Simulation summary

Task: estimate the DFT-r2SCAN result for YHfPt4Ga2 (P-6m2, hexagonal).
Answer: resistivity times mean free path along worst axis 43.8 ×10⁻¹⁶ Ω m²

Q: What does r2SCAN+rVV10 give for Tl3GdP2S8 (P2_1, monoclinic)?
A: The energy of formation is -0.84 eV per atom.